Simulation summary

* adsorbate-free β-Si3N4(0001), Cl atom (bonded to Si of the surface) of reacted SiCl4 (split into Cl3Si (on N and Si) and Cl (on Si)), at a coverage of 0.67/nm²: r2SCAN ΔSCF on r2SCAN+rVV10 geometries (remark: its lab check passed, but had no case like this; the surface is metastable, as it has a lower form; other products may be lower) Cl 2p3/2 core-electron binding energy (CEBE) from the adsorbate-free substrate's vacuum level on a scale anchored to one measured line 204.96 eV
* bare r-SnO2(110) (rutile phase), Cl atom (bonded to Sn of the surface) of the adsorbed product of the step HfCl4 → HfCl3* + Cl*, at a coverage of 0.78/nm²: r2SCAN ΔSCF on r2SCAN+rVV10 geometries (remark: its lab check passed, but had no case like this; the product may have lower forms) Cl 2p3/2 core-electron binding energy (CEBE) from the adsorbate-free substrate's vacuum level on a scale anchored to one measured line 204.20 eV
* clean (110) surface of RuAl, Cl atom (bonded to Mo, and to Ru of the surface) of intact adsorbed MoOCl4, at a coverage of 1.00/nm²: RPBE ΔSCF on r2SCAN+rVV10 geometries (remark: its lab check passed, but had no case like this; at best metastable, as a reacted form is lower) Cl 2p3/2 BE (vs. EF, one-point calibration to experiment) 198.38 eV
* pristine Ru(0001), Cl atom (in AlCl2; bonded to Al, and to Ru of the surface) of reacted AlCl3 (split into AlCl2 (on Ru) and Cl (on Ru)), at a coverage of 0.99/nm²: RPBE ΔSCF on r2SCAN+rVV10 geometries (remark: its lab check passed, but had no case like this; other products may be lower) Cl 2p3/2 BE (vs. EF, one-point calibration to experiment) 198.57 eV